r²SCAN run on La3Ir2Pd2Si4 (Immm) finished: electrons per atom (filled shells, La 5d) = 2.1, band centre from the Fermi level (filled shells, La 5d) = -2.72 eV, electrons per atom (filled shells, La 4f) = 0.2, band centre from the Fermi level (filled shells, La 4f) = -2.05 eV, electrons per atom (filled shells, Ir 5d) = 8.0, band centre from the Fermi level (filled shells, Ir 5d) = -3.60 eV
r2SCAN+rVV10 run on C7H7Br2N (P21/c) finished: electrons per atom (filled shells, Br 4p) = 5.1, band centre from the valence band top (filled shells, Br 4p) = -1.46 eV
r2SCAN+rVV10 run on Li2PbCeCl8 (P-1) finished: electrons per atom (filled shells, Cl 3p) = 5.4, band centre from the valence band top (filled shells, Cl 3p) = -1.73 eV
r²SCAN run on LaRuGa4 (Cmcm) finished: electrons per atom (filled shells, La 5d) = 2.3, band centre from the Fermi level (filled shells, La 5d) = -2.43 eV, electrons per atom (filled shells, La 4f) = 0.2, band centre from the Fermi level (filled shells, La 4f) = -1.47 eV, electrons per atom (filled shells, Ru 4d) = 7.5, band centre from the Fermi level (filled shells, Ru 4d) = -2.04 eV
r²SCAN run on Ba2Ni3Ga5 (Ibam) finished: electrons per atom (filled shells, Ba 5p) = 5.9, band centre from the Fermi level (filled shells, Ba 5p) = -13.22 eV, electrons per atom (filled shells, Ni 3d) = 8.9, band centre from the Fermi level (filled shells, Ni 3d) = -1.57 eV, electrons per atom (filled shells, Ga 4s) = 1.3, band centre from the Fermi level (filled shells, Ga 4s) = -6.10 eV
r²SCAN run on La3CoSi3 (P-1) finished: electrons per atom (filled shells, La 5d) = 2.3, band centre from the Fermi level (filled shells, La 5d) = -2.08 eV, electrons per atom (filled shells, La 4f) = 0.2, band centre from the Fermi level (filled shells, La 4f) = -1.59 eV, electrons per atom (filled shells, Co 3d) = 7.9, band centre from the Fermi level (filled shells, Co 3d) = -1.94 eV
r²SCAN run on YThPd2 (Amm2) finished: electrons per atom (filled shells, Pd 4d) = 9.2, band centre from the Fermi level (filled shells, Pd 4d) = -3.74 eV
r2SCAN+U run on Rb2KFeF6 (Fm-3m) finished: electrons per atom (filled shells, F 2p) = 5.8, band centre from the valence band top (filled shells, F 2p) = -1.98 eV